| crystal | system | theory | remark | initial-state O 1s binding-energy shift (relative to its element's mean in the defect-free film) [eV] | initial-state O 1s binding-energy shift (relative to the same atom without the defect) [eV] |
|---|---|---|---|---|---|
| reduced-density amorphous InGaZnO4 (ρ = 5.24 g cm⁻³) | O atom (bonded to 1 In, 1 Ga and 1 Zn; 3.37 Å from the defect) at an O vacancy (charge +2; the missing O was bonded to 2 Ga and 1 Zn; nearest metals Zn at 1.7 Å, Ga at 2.6 Å, Ga at 2.8 Å, Ga at 3.6 Å and Ga at 3.7 Å) | r2SCAN | not checked against measurements; a learned potential made the glass; includes a lasting rearrangement of the glass; without the cell's charged background, about 0.2 eV higher per unit of positive charge; with the core hole its sign may differ | 0.28 | 0.29 |